First-principles data

formula, system, method, effective coordination number of tin, average bond length of Sn [Å], effective coordination number of hafnium, average bond length of Hf [Å], effective coordination number of zirconium, average bond length of Zr [Å]
non-polar orthorhombic Hf0.5Zr0.5O2 (space group Pbcn) doped with 6.25 cat.% Sn, "clamped to the polar phase's (111) plane at +2% biaxial strain, in its own lowest orientation, one quasi-random Hf15Zr15Sn2O64 cell", r2SCAN+rVV10, 5.9, 2.065, 5.8, 2.086, 5.8, 2.107